Computed values

Task: estimate the PET-MAD-S 1.6 (machine-learned potential) result for an indium atom occupying a tin lattice site (9-fold site) in LaRh6Sn4 (P-6m2, no. 187) (substitution level 1/12).
Answer: ΔE_sub 0.85 eV

Q: What does HSE06 give for RbAu2AsS4 (I222, no. 23)?
A: The calculated max. energy gap near EF is 2.370 eV and the calculated electronic gap between occupied and empty levels is 2.370 eV.

Q: What does rVV10 give for a molybdenum atom occupying a tungsten lattice site (next to 2 S and 4 Se) in TaW3S5Se3 (Pm, no. 6) (substitution level 1/6)?
A: The ΔE_sub is -0.34 eV.

Q: What does PBEsol give for the (100) surface of NaSr3Sb2H (Immm) (11.8 Å film)?
A: The work function Φ is 3.29 eV.

Q: What does r2SCAN give for Ca5Ag (P4/mmm, no. 123)?
A: The atomic volume is 36.7 Å^3/atom.

Q: What does PBEsol+SOC give for a chromium atom occupying an aluminum lattice site (6-fold site) in sillimanite (Al2SiO5) (substitution level 1/8)?
A: The cell spin magnetic moment is 2.998 μB, the maximum spin magnetic moment on a single atom is 2.781 μB and the maximum absolute local orbital moment is 0.036 μB.

Q: What does r2SCAN give for orthorhombic NiSi (Pnma, no. 62)?
A: The mean density of states in a window of roughly ±0.4 eV centred on EF is 0.268 states/eV per atom.

Q: What does r2SCAN+D4 give for AgCu (110) (P4/mmm, no. 123) (4.1 Å thick)?
A: The work function Φ is 4.44 eV.

Q: What does r2SCAN give for Ca2CoTeO6 (010) (P2_1/c, no. 14) (5.6 Å thick)?
A: The net spin moment is 0.30 μB/atom.

Task: estimate the PBEsol result for a (100) film of Y2RhSi2 (about 13 Å thick (on the ordered crystal's own axes), with Lu for the outermost Y).
Answer: mean density of states in a window of roughly ±0.2 eV centred on EF 0.649 states/eV per atom

Task: estimate the PBEsol result for an antimony atom occupying a germanium lattice site in MgAg2GeS4 (Pmn2_1, no. 31) (substitution level 1/4).
Answer: calculated max. energy gap near EF 0.557 eV and calculated electronic gap between occupied and empty levels 0.000 eV

Q: What does optPBE-vdW give for Sn2TiPtS4Te4 (Cm)?
A: The mean density of states in a window of roughly ±0.4 eV centred on EF is 0.338 states/eV per atom and the enthalpy of mixing ΔH_mix from the Imm2 end members SnPtS2Te2 and SnTiS2Te2 is -1.853 meV atom⁻¹.

Task: estimate the MACE-MPA-0 (machine-learned potential) result for a vanadium atom occupying an iridium lattice site in A15 Nb3Ir (substitution level 1/8).
Answer: ΔE_sub 2.00 eV

Task: estimate the r2SCAN result for a neutral lead vacancy in Sr4PbO5 (I4, no. 79) (40-atom cell, μi = μi(pure element)).
Answer: formation energy 1.92 eV

Task: estimate the HSE06 result for a mercury atom occupying a zinc lattice site in ordered Cd0.75Zn0.25S (R3m, no. 160) (substitution level 1/4).
Answer: calculated max. energy gap near EF 2.066 eV and calculated electronic gap between occupied and empty levels 2.066 eV

Q: What does HSE06 give for the (001) surface of Ta4NbC4 (I4/m) (8.9 Å film) (remark: doubtful: it includes the strain energy of another functional's geometry)?
A: The surface formation energy is 2.02 J m-2.